The indium–vacancy pair (In_Si–V_Si) in Si (charge -2, spin 1/2, about C2h symmetry, nucleus: Si with 3 Si at 2.34 to 2.39 Å and 1 In at 2.83 Å, with the most spin, mean of 4 alike) was studied in DD-PBE0 on HSE06 geometries, where its net spin on the atom (in its Voronoi cell) equals 0.139 electrons.
Within DFT-HSE06, gold on the hafnium site (Au_Hf) in monoclinic HfO₂ [P2₁/c] (charge +2, spin 1/2, about C1 symmetry, nucleus: Hf with 7 O at 2.02 to 2.24 Å, 2.15 Å from the atom with the most spin) is found to have a net spin on the atom (in its Voronoi cell) of -0.011 electrons, a net p spin on the atom (in its PAW sphere) of -0.001 electrons and a net d spin on the atom (in its PAW sphere) of -0.011 electrons.
Cr on Si's site in 4H-SiC [P63mc] (4H polytype, charge 0, spin 1, on the quasi-cubic site of Si, about C3v symmetry, nucleus: C with 3 Si at 1.87 to 1.88 Å and 1 Cr at 1.94 Å, 1.94 Å from the atom with the most spin, mean of 3 alike) was studied in r2SCAN on HSE06 geometries, where its net spin on the atom (in its Voronoi cell) equals -0.046 electrons.